Simulation summary

compound; case; functional; remark; result
gas-phase reaction SF6 → SF5 + F; -; PBE0-D3(BJ); not checked against measurements; "BDE_298 407.3 kJ mol⁻¹; entropy of reaction at 298 K and 1 bar 175 J/(mol K)"
gas-phase reaction SnCl3(NHtBu) → SnCl3 + NHtBu; -; PBE0-D3(BJ); not checked against measurements; "BDE_298 266.6 kJ mol⁻¹; entropy of reaction at 298 K and 1 bar 191 J/(mol K)"
the gas-phase reaction Pt(EtCp)Me3 → PtMe3 + EtCp; -; ωB97M-V//PBE0-D3(BJ); not checked against measurements; "BDE_298 307.1 kJ mol⁻¹; reaction Gibbs free energy at 298 K and 1 bar 240 kJ mol⁻¹; reaction Gibbs free energy at 500 K and 1 bar 194 kJ mol⁻¹; reaction Gibbs free energy at 700 K and 1 bar 148 kJ mol⁻¹"
gas-phase reaction Si(NMe2)3(OEt) → Si(NMe2)3 + OEt; -; r2SCAN-D4//PBE0-D3(BJ); not checked against measurements; BDE_298 467.0 kJ mol⁻¹
gas-phase reaction AsMe2 → AsMe + Me; -; PBE0-D3(BJ); -; "BDE_298 250.0 kJ mol⁻¹; entropy of reaction at 298 K and 1 bar 142 J/(mol K)"
gas-phase reaction GeH2 → GeH + H; -; CCSD(T)//PBE0-D3(BJ); -; BDE_298 288.0 kJ mol⁻¹
the gas-phase reaction SeMe(OEt) → SeMe + OEt; -; ωB97M-V//PBE0-D3(BJ); not checked against measurements; "BDE_298 214.2 kJ mol⁻¹; reaction Gibbs free energy at 298 K and 1 bar 164 kJ mol⁻¹; reaction Gibbs free energy at 500 K and 1 bar 129 kJ mol⁻¹; reaction Gibbs free energy at 700 K and 1 bar 93 kJ mol⁻¹"
gas-phase reaction Mo(NEt2)6 → Mo(NEt2)5 + NEt2; -; ωB97M-V//PBE0-D3(BJ); "not checked against measurements; a species has a lower, rearranged form"; "BDE_298 84.4 kJ mol⁻¹; reaction Gibbs free energy at 298 K and 1 bar 9 kJ mol⁻¹; reaction Gibbs free energy at 500 K and 1 bar -41 kJ mol⁻¹; reaction Gibbs free energy at 700 K and 1 bar -90 kJ mol⁻¹"
gas-phase reaction Zr(tBu)(NMe2)3 → Zr(NMe2)3 + tBu; -; r2SCAN-D4//PBE0-D3(BJ); not checked against measurements; BDE_298 227.7 kJ mol⁻¹
the gas-phase reaction TaCl4(OEt) → TaCl4 + OEt; -; ωB97M(2)//PBE0-D3(BJ); not checked against measurements; BDE_298 400.5 kJ mol⁻¹
the gas-phase reaction Ga(CF3)3 → Ga(CF3)2 + CF3; -; ωB97M(2)//PBE0-D3(BJ); not checked against measurements; BDE_298 292.2 kJ mol⁻¹
gas-phase reaction LaCl3(NCMe) → LaCl3 + MeCN; NCMe: acetonitrile; PBE0-D3(BJ); not checked against measurements; "BDE_298 103.8 kJ mol⁻¹; entropy of reaction at 298 K and 1 bar 123 J/(mol K)"
gas-phase reaction ReCp(vtms)(CO)2 → ReCp(CO)2 + SiMe3(vinyl); vtms: vinyltrimethylsilane; r2SCAN-D4//PBE0-D3(BJ); not checked against measurements; BDE_298 223.7 kJ mol⁻¹
gas-phase reaction WO(OtBu)4 → WO(OtBu)3 + OtBu; -; PBE0-D3(BJ); not checked against measurements; "BDE_298 337.1 kJ mol⁻¹; entropy of reaction at 298 K and 1 bar 232 J/(mol K)"
the gas-phase reaction VOI3 → VOI2 + I; -; PBE0-D3(BJ); -; "BDE_298 183.7 kJ mol⁻¹; entropy of reaction at 298 K and 1 bar 150 J/(mol K)"
the gas-phase reaction GeH2(AsH3) → GeH2 + AsH3; -; r2SCAN-D4//PBE0-D3(BJ); not checked against measurements; BDE_298 82.2 kJ mol⁻¹
the gas-phase reaction MnCl(CO)5 → Mn(CO)5 + Cl; -; PBE0-D3(BJ); -; "BDE_298 298.1 kJ mol⁻¹; entropy of reaction at 298 K and 1 bar 138 J/(mol K)"
gas-phase reaction Te(tBu)Cl → TeCl + tBu; -; CCSD(T)//PBE0-D3(BJ); spin-orbit coupling is treated only roughly; BDE_298 214.1 kJ mol⁻¹
gas-phase reaction SiMe2(NH2)2 → SiMe(NH2)2 + Me; -; PBE0-D3(BJ); -; "BDE_298 373.6 kJ mol⁻¹; entropy of reaction at 298 K and 1 bar 174 J/(mol K)"
the gas-phase reaction Ag(OH) → Ag + OH; -; ωB97M-V//PBE0-D3(BJ); not checked against measurements; "BDE_298 243.2 kJ mol⁻¹; reaction Gibbs free energy at 298 K and 1 bar 213 kJ mol⁻¹; reaction Gibbs free energy at 500 K and 1 bar 192 kJ mol⁻¹; reaction Gibbs free energy at 700 K and 1 bar 170 kJ mol⁻¹"
gas-phase reaction RhCp(CO)(py) → RhCp(CO) + pyridine; py: pyridine; CCSD(T)//PBE0-D3(BJ); "not checked against measurements; a ground state's spin is unsure"; BDE_298 158.8 kJ mol⁻¹
gas-phase reaction IrCp(C2Me2)(CO) → IrCp(CO) + butyne; C2Me2: 2-butyne, butyne: 2-butyne; ωB97M-V//PBE0-D3(BJ); "not checked against measurements; a ground state's spin is unsure"; "BDE_298 230.8 kJ mol⁻¹; reaction Gibbs free energy at 298 K and 1 bar 174 kJ mol⁻¹; reaction Gibbs free energy at 500 K and 1 bar 135 kJ mol⁻¹; reaction Gibbs free energy at 700 K and 1 bar 96 kJ mol⁻¹"
gas-phase reaction Ir(C5Me5)(cod) → Ir(C5Me5) + cod; cod: 1,5-cyclooctadiene; PBE0-D3(BJ); not checked against measurements; "BDE_298 498.2 kJ mol⁻¹; entropy of reaction at 298 K and 1 bar 241 J/(mol K)"
gas-phase reaction GaHF2 → GaF2 + H; -; ωB97M(2)//PBE0-D3(BJ); not checked against measurements; BDE_298 334.6 kJ mol⁻¹
gas-phase reaction YCp3(OH2) → YCp3 + H2O; -; ωB97M-V//PBE0-D3(BJ); not checked against measurements; "BDE_298 52.1 kJ mol⁻¹; reaction Gibbs free energy at 298 K and 1 bar 17 kJ mol⁻¹; reaction Gibbs free energy at 500 K and 1 bar -7 kJ mol⁻¹; reaction Gibbs free energy at 700 K and 1 bar -30 kJ mol⁻¹"
gas-phase reaction Ti(nBu)Cl3 → TiCl3 + nBu; -; ωB97M(2)//PBE0-D3(BJ); -; BDE_298 217.9 kJ mol⁻¹
gas-phase reaction As(OiPr)3 → As(OiPr)2 + OiPr; -; ωB97M-V//PBE0-D3(BJ); not checked against measurements; "BDE_298 329.6 kJ mol⁻¹; reaction Gibbs free energy at 298 K and 1 bar 271 kJ mol⁻¹; reaction Gibbs free energy at 500 K and 1 bar 229 kJ mol⁻¹; reaction Gibbs free energy at 700 K and 1 bar 187 kJ mol⁻¹"
gas-phase reaction SnCl3(NHMe) → SnCl3 + NHMe; -; CCSD(T)//PBE0-D3(BJ); not checked against measurements; BDE_298 276.4 kJ mol⁻¹
gas-phase reaction Co(CO)2(NO)(CNMe) → Co(CO)(NO)(CNMe) + CO; CNMe: methyl isocyanide; ωB97M(2)//PBE0-D3(BJ); "this method missed its lab check; the functionals disagree widely; far from the other functionals"; BDE_298 254.8 kJ mol⁻¹
gas-phase reaction AuMe3(vtms) → AuMe3 + SiMe3(vinyl); vtms: vinyltrimethylsilane; ωB97M(2)//PBE0-D3(BJ); this method missed its lab check; BDE_298 97.2 kJ mol⁻¹
gas-phase reaction Cu(nacnac)(OH2) → Cu(nacnac) + H2O; nacnac: N,N'-dimethyl-2,4-pentanediiminato; r2SCAN-D4//PBE0-D3(BJ); this method missed its lab check; BDE_298 30.7 kJ mol⁻¹
gas-phase reaction VO(OiPr)3 → V(OiPr)3 + O; -; ωB97M(2)//PBE0-D3(BJ); "not checked against measurements; the functionals disagree widely"; BDE_298 670.0 kJ mol⁻¹